First-principles data

compound, space group, case, theory, result
Ba4FeNiO8, Pc, "neutral missing O atom (site 8 of 8), calculated in a cell of 28 atoms", PBE, DOS within ~0.4 eV of EF 0.285 states/eV per atom; spin polarization near EF 20.95 %; total magnetic moment per cell 12.2 Bohr magnetons; highest spin moment of any atom 2.599 Bohr magnetons
ordered Cd0.6Zn0.4O, R-3m, "neutral missing O atom (site 2 of 3), calculated in a cell of 30 atoms", vdW-DF-cx, DOS within ~0.4 eV of EF 0.051 states/eV per atom
HfN3NbTi, C2, "P atom occupying a N lattice site (site 2 of 3), on 1 of 15 sublattice sites", PBEsol, DOS within ~0.4 eV of EF 0.387 states/eV per atom
TaMoS2Se2, P-6m2, "Bi substituting for Ta, 1 in 4", PBEsol, DOS within ~0.4 eV of EF 0.285 states/eV per atom